First-principles data

Calculations on InSe2 (space group P-3m1) with GGA-PBEsol yield a density of 6.482 g/cm³, a mean distance to the nearest neighbour of 2.756 Å, a lattice constant a of 3.997 Å, a lattice constant c of 5.051 Å and a mean distance from the Se site to its 6 nearest neighbours of 2.917 Å.

With r²SCAN, we obtain for ZnO2 (space group Fm-3m, no. 225) a density of 5.532 g/cm³, a mean distance to the nearest neighbour of 2.117 Å, a lattice constant a of 4.890 Å and a shortest distance from Zn to another atom of 2.117 Å. When ZnO2 (Pa-3) is measured, the density is 5.5 g/cm³ (298 K).

Calculations on Ni4Pd3Fe (space group Immm, no. 71) with r²SCAN yield a density of 10.10 g/cm³, a mean distance to the nearest neighbour of 2.543 Å, a lattice constant a of 3.627 Å, a lattice constant b of 3.732 Å, a lattice constant c of 14.81 Å and a mean distance from the Pd site to its 12 nearest neighbours of 2.621 Å.

With r²SCAN, we obtain for Bi2Lu6O (space group Fm-3m, no. 225) a density of 11.53 g/cm³, a mean distance to the nearest neighbour of 2.604 Å, a lattice constant a of 9.490 Å and a mean distance from the Bi site to its 12 nearest neighbours of 3.355 Å.